1. Cs2AuBi (Cmcm, #63), +1.5% (100) biaxial strain: HSE06 hybrid DFT calculated Eg 1.2 eV
2. Si4Se5S (C2/m, #12): AM05 calculated Eg 0.0 eV